DFT results

GGA-PBE run on Be2AlN2Cl (P-6m2) finished: total (electronic + ionic) dielectric constant = 21.0